Simulation summary

At the r²SCAN level, F6GaTi in R-3 (remark: the magnetic order is undecided) shows a magnetic moment per atom of 0.12 μB per atom.
At the r²SCAN+rVV10 level, YH2Cl in P21/m shows a magnetic moment per atom of 0.00 μB per atom.
At the r²SCAN level, O3TiTl2 in Pnma shows a magnetic moment per atom of 0.00 μB per atom.
According to r²SCAN+rVV10, AgNaO in I4/mmm has a magnetic moment per atom of 0.00 μB per atom.